Simulation summary

With binary-encounter-Bethe (BEB) theory on Hartree-Fock orbitals with an ωB97M-V threshold, we obtain for gaseous Sn(acac)2 (name: bis(acetylacetonato)tin) (remark: not checked against measurements) a total electron impact ionisation cross-section at 10 eV of 0.604 Å², a total electron impact ionisation cross-section at 12 eV of 1.74 Å², a total electron impact ionisation cross-section at 15 eV of 3.89 Å², a total electron impact ionisation cross-section at 20 eV of 9.75 Å², a total electron impact ionisation cross-section at 30 eV of 19.4 Å² and a total electron impact ionisation cross-section at 50 eV of 28.2 Å².

Calculations on the reaction AlHMe2 → AlMe2* + H* (AlHMe2 = hydridodimethylaluminium) on clean TiN(100) (simulation cell cross-section 1.16 nm²) with RPBE//r2SCAN+rVV10 (remark: r2SCAN+rVV10 missed its lab check on barriers) yield a ΔE‡ (from the adsorbed state) of 1.81 eV and a ΔETS (vs. separated reactants) of 0.65 eV.

With DD-PBE0, we obtain for self-trapped holes (a peroxide at charge +2) in amorphous InGaZnO4 (cooled at 3 K/ps) (on atoms within a few Å of an O site at the top of the valence band, originally bonded to Zn at 1.89 Å, Zn at 1.94 Å, Zn at 1.99 Å, Zn at 2.10 Å) (remark: a learned potential made the glass; not checked against measurements, and a related check on crystals missed; a single hole may be bound too weakly; one site in one model; a lower form of another sort isn't counted) an effective Hubbard correlation energy U of the defect of -1.57 eV.

Calculations on a surface O atom (bonded to Si, and to Hf of the adsorbate; 0.3 Å below the adsorbate-free surface's top heavy atom) beside the adsorbed product of the step Hf-O-H* + Sn(NMe2)4 → Hf-O-Sn(NMe2)3* + HNMe2 (earlier: HfCl4 binds at O-H and loses Cl as HCl, then H2O replaces the grafted group's Cl with OH, releasing HCl (three times)) on α-cristobalite SiO2(101) surface with 4.9 single silanol groups per nm² (areal coverage of 0.61 per square nanometer) with r2SCAN ΔSCF on r2SCAN+rVV10 geometries (remark: its lab check passed, but had no case like this; the product may have lower forms) yield a BE(O 1s) relative to E_vac of the surface prior to adsorption (single-line experimental calibration) of 536.73 eV, an O 1s chemical shift referenced to the substrate's own O 1s line of -1.24 eV, an initial-state contribution to the substrate-referenced oxygen 1s binding-energy shift of -0.64 eV and a relaxation contribution to the O 1s chemical shift with respect to the substrate peak of -0.60 eV.

Calculations on HNMe2 adsorbed on bare monoclinic ZrO2(-111) (coverage 0.75 per nm², intact) with r2SCAN+rVV10 yield an adsorbate net charge from Bader analysis of 0.07 e and an E_vac(after adsorption) − E_vac(before adsorption) of -0.61 eV.

Calculations on the etch step (*Si)2(*SiH)GeF + HF(g) + H2O(g) → (*Si)2GeF2 + *SiH2 + H2O(g) (HF breaking the Ge-Si dimer bond, with H2O as the proton's relay; Ge in place of the reacting Si atom) on Si(100)-(2×1), with one H on each dimer atom (1.18 nm² cell) with r2SCAN+rVV10 (remark: this method missed its lab check on barriers) yield a ΔE‡ relative to the adsorbed state of 1.52 eV, an apparent activation barrier relative to the separated reactants of 0.54 eV and an Ea,rev (from the adsorbed products) of 1.61 eV.

Calculations on the second transition state in the aqueous cleavage of the Si-Si bond of Si(SiH3)(OH)2-SiH3 (a cluster model of silicon) by HO2⁻ (keeping its O-O bond) (3 further explicit waters, etchant at 1 mol/L, associative path; at this point: Si-Si breaks and H transfer) with B3LYP-D4/C-PCM yield a length of the Si–Si bond to the leaving group of 3.373 Å and an abs(ν_imag) of 58 cm^-1.

With r2SCAN+rVV10, we obtain for GaMe3 adsorbed on bare β-Si3N4(0001) (coverage 0.67 per nm², reacted: split into Ga (on N) and 3 × CH3 (on Si), 3 Ga-C bonds opened) (remark: the surface is metastable, as it has a lower form) a shortest bond length between an Ga atom of the adsorbate and an N atom of the surface of 1.93 Å and a shortest bond length between an C atom of the adsorbate and an Si atom of the surface of 1.86 Å.